Task: estimate the HSE06 result for RbKZnGe (space group Amm2).
Answer: effective mass of electrons 0.23 m₀

Task: estimate the PET-OMAD-S (machine-learned potential) result for Ti4GaGeN2 (space group P-6m2).
Answer: elastic stiffness constant C44 120.5 GPa, isotropic Poisson ratio (VRH) 0.241, vL (polycrystal) 6.911 km s⁻¹, shear sound speed (polycrystalline) 4.036 km s⁻¹ and θD from the mean sound velocity 573.4 K

Q: What does r2SCAN+D3(BJ)-ATM give for the neutral point defect Va_{Na} in Cs2NaTlF6 (space group Fm-3m) (40-atom cell, from the pure elements)?
A: The formation enthalpy is 7.1 eV.

Q: What does PBEsol give for the point defect P_{Cu} in cuprite Cu2O (1 in 32)?
A: The substitution energy is 1.2 eV.

Q: What does r2SCAN+rVV10 give for the neutral point defect Au_{Sb} (next to 2 Co) in Co3AuSb12 (space group R-3) (32-atom cell, from the pure elements) (remark: doubtful: it includes the strain energy of another functional's geometry)?
A: The formation enthalpy is 0.9 eV.

Task: estimate the r2SCAN result for the neutral point defect Va_{As} (next to 6 Hf) in Hf3VC2As2 (space group P3m1) (32-atom cell).
Answer: near-Fermi-level density of states (DOS, window half-width ≈ 0.4 eV) 0.399 states/eV per atom

Task: estimate the r2SCAN+rVV10 result for the neutral point defect Va_{F} (site 2 of 3) in Li2MoOF5 (space group Cm) (27-atom cell) (remark: doubtful: differences from other cells or methods may come from unequal k-meshes, smearings or other settings).
Answer: max. atomic spin moment ms 0.919 μ_B

Q: What does TM give for the neutral point defect Ti_{Hf} in HfWTi3C5 (space group R3m) (40-atom cell)?
A: The near-Fermi-level density of states (DOS, window half-width ≈ 0.4 eV) is 0.249 states/eV per atom.

Q: What does r2SCAN give for Sn2BiSbTe5(010) (space group Cm) (9.3 Å film)?
A: The γ_surf is 0.2 J/m^2.

Q: What does HSE06 give for a neutral Ge vacancy (site 3 of 5) in SnGe11 (space group P31m) (36-atom cell)?
A: The calculated electronic gap between occupied and empty levels is 0.000 eV.

Task: estimate the r2SCAN result for the neutral point defect Y_{i} in Mg3Y3PdCuAl (space group P3) (27-atom cell).
Answer: largest atomic shift in the host crystal 2.676 Å

Q: What does BEEF-vdW give for Ni8In(110) (space group I4/mmm) (10.7 Å film)?
A: The near-Fermi-level density of states (DOS, window half-width ≈ 0.2 eV) is 1.596 states/eV per atom, the spin polarization near the Fermi level is -71.86 % and the max. atomic spin moment ms is 0.562 μ_B.

Q: What does PBEsol give for ordered Zr0.5Ti0.5Fe(110) (space group P4/mmm) (6.4 Å film)?
A: The net magnetization is 0.3 μB per atom.

Q: What does r2SCAN give for the neutral point defect Ca_{i} in CaAg8Zn4 (space group C2/m) (26-atom cell)?
A: The near-Fermi-level density of states (DOS, window half-width ≈ 0.4 eV) is 0.313 states/eV per atom.

Q: What does vdW-DF-cx give for ScZr4Cu (space group P4/mmm) (remark: doubtful: it includes the strain energy of another functional's geometry)?
A: The formation energy from the elements is 0.0 eV atom⁻¹.

Task: estimate the SG4 result for ZrRhCuSi2(100) (space group I-4m2) (7.5 Å film) (remark: doubtful: it includes the strain energy of another functional's geometry).
Answer: γ_surf 2.4 J/m^2

Q: What does HSE12s give for Ta5VNi2 (space group P-4m2)?
A: The near-Fermi-level density of states (DOS, window half-width ≈ 0.4 eV) is 0.720 states/eV per atom.

Q: What does PET-OMat-S (machine-learned potential) give for CaTaGe (space group P4/nmm)?
A: The formation energy from the elements is -0.4 eV atom⁻¹.

Task: estimate the optB86b-vdW result for the (110) surface of Nb2Ru3Al (space group P4/mmm) (8.7 Å film) (remark: doubtful).
Answer: near-Fermi-level density of states (DOS, window half-width ≈ 0.2 eV) 0.540 states/eV per atom

Task: estimate the TASK result for KZnP(11-20) (space group P-6m2) (12.1 Å film).
Answer: CBM depth below vacuum 1.0 eV

Task: estimate the HSE06 result for the (110) surface of Rh5Al (space group P4/mmm) (7.7 Å film).
Answer: calculated electronic band gap 0.0 eV

Q: What does r2SCAN give for the (010) surface of W3Mo2Ni (space group Amm2) (9.7 Å film)?
A: The γ_surf is 3.3 J/m^2.

Task: estimate the SevenNet-0 (machine-learned potential) result for Ba2Y2Ge2O (space group I4/mmm) (remark: without LO-TO splitting).
Answer: maximum zone-center phonon frequency (no LO-TO splitting) 179 cm⁻¹

Task: estimate the HSE06 result for the point defect Re_{Lu} in fergusonite LuTaO4 (space group C2/c) (1 in 4).
Answer: a-axis length 6.890 Å, unit-cell parameter b 10.94 Å, c 4.959 Å, mean distance between the dopant and its 8 nearest neighbours 2.350 Å and volume change per atom -0.952 %

Task: estimate the r2SCAN result for a neutral Sc-on-Ga antisite in Sc3PtGa2Al3 (space group P-62m) (27-atom cell) (remark: doubtful: the average over energy may be far from the value at the Fermi level itself, and can even change the other way).
Answer: near-Fermi-level density of states (DOS, window half-width ≈ 0.4 eV) 0.442 states/eV per atom

Q: What does r2SCAN+rVV10 give for C40 NbSi2(0001) (8.8 Å film)?
A: The near-Fermi-level density of states (DOS, window half-width ≈ 0.2 eV) is 0.721 states/eV per atom.

Q: What does PBEsol give for Ir7Rh3(100) (space group C2/m) (13.5 Å film)?
A: The γ_surf is 3.1 J/m^2.

Q: What does HSE06 give for PbCrO4 (space group I41/a)?
A: The density is 6.315 g/cm³, the average nearest-neighbour interatomic distance is 1.801 Å, the a-axis length is 5.219 Å, the c is 12.48 Å and the average nearest-neighbor distance around Pb (CN = 8) is 2.644 Å.
As measured, PbCrO4 (crocoite, P21/c) has a density of 6.12 g/cm³ (artificial).

Q: What does r2SCAN give for Ag3TeSe3F (space group R3m)?
A: The density is 5.493 g/cm³, the average nearest-neighbour interatomic distance is 2.429 Å, the a-axis length is 7.919 Å, the c is 11.81 Å and the average nearest-neighbor distance around Se (CN = 4) is 2.602 Å.

Task: estimate the HSE06 result for the neutral point defect C_{i} in Sc2AuAl3 (space group R-3m) (24-atom cell, from the pure elements) (remark: doubtful: it includes the strain energy of another functional's geometry).
Answer: formation enthalpy 1.3 eV

Q: What does r2SCAN give for MgGeN2(001) (space group P2_1/c) (8.3 Å film)?
A: The γ_surf is 2.0 J/m^2.

Task: estimate the TPSSh result for chalcopyrite CdGeP2.
Answer: calculated widest DOS gap near the Fermi level EF 1.560 eV and calculated electronic gap between occupied and empty levels 1.560 eV
In experiments on it, the band gap is 1.8 eV.